DFT results

crystal & theory & remark & E$_{segr}$ vs the solute in its ground-state site in bulk Cu (<0 = bound) [eV] \\
\hline
intergranular bismuth diffusion along the Σ3(111)[1$\bar{1}$0] symmetrical tilt boundary in fcc copper & r2SCAN meta-GGA & this method missed its lab check & 0.03 \\